Calculated properties

Compound & Symmetry & Method & Density of states within about 0.2 eV of the Fermi energy [states/eV per atom] & Fermi-surface average of vF [10⁵ m/s] \\
\hline
ZrHfC & No. 160 & LDA & 0.460 & 4.134 \\